Simulation summary

Formula, Space group, System, Method, Result
TiCo2Al3, P4/mmm, -, DFT-PBEsol, energy of formation -0.54 eV/atom
KAg2PO3S, Cm, -, DFT-PBEsol, mean electron mass 0.31 m_e
Cu6AlGa, P-6m2, -, DFT-PBEsol, energy of formation -0.16 eV/atom
TiGaAl2, I4/mmm, constrained to the ZrGaAl2 lattice, AM05, density of states within about 0.2 eV of the Fermi level 0.421 states/eV per atom; mean Fermi velocity 5.044 10⁵ m/s
In3GaTe2Se2, Cm, -, r2SCAN+D3(BJ), energy of formation -0.52 eV/atom
Ag3Cu2In, P-6m2, -, PET-OMat-S (machine-learned potential), lowest optical phonon at the zone centre (negative if imaginary) 43.45 cm⁻¹
Hf3ZrBi2P2, P3m1, -, DFT-r2SCAN, volume 21.4 Å³/atom
SbSeCl, C2/m, under biaxial strain of +1% in the (100) plane, r2SCAN+D3(BJ), calculated band gap 1.05 eV
AlB2-type ZrB2, P6/mmm, -, BEEF-vdW, density of states within about 0.4 eV of the Fermi level 0.106 states/eV per atom
VMoSi3Ge, Cm, +1.5% biaxial strain in the (100) plane, DFT-PBEsol, volume 13.6 Å³/atom
Ca2PdH4, I4/mmm, -, DFT-r2SCAN, volume 12.4 Å³/atom
Mg2NiAl3, P63/mmc, -, WC, density of states within about 0.4 eV of the Fermi level 0.327 states/eV per atom